Calculated properties

crystal & case & functional & remark & result \\
\hline
a-InGaZnO4 (low density, 4.75 g/cc) & In atom (bonded to 5 O; 3.33 Å from the defect) at interstitial H (charge +1; as a hydroxyl; nearest metals Zn at 2.4 Å, Ga at 2.5 Å, Ga at 2.6 Å, In at 2.8 Å and In at 3.0 Å) & DFT-r2SCAN & such values missed their lab check, which had only other elements; a learned potential made the glass; includes a lasting rearrangement of the glass & quadrupole coupling C_Q of ¹¹⁵In -163 MHz; field-gradient asymmetry η 0.59 \\
amorphous SiO2 film surface with an areal OH density of 4.1/nm² & dimethylbis(methylcyclopentadienyl)hafnium adsorbed on a full inhibitor layer of (dimethylamino)trimethylsilane (bound by SiMe3(NMe2) + H* → SiC3H9* + C2H7N; 2.8 per nm²), 1.45 nm² periodic slab model & HSE06-D3(BJ)//r²SCAN+rVV10 & not checked against measurements; one patch of a glass that a learned potential made; the slab has a lower form & molecular adsorption energy (negative if bound) -0.72 eV \\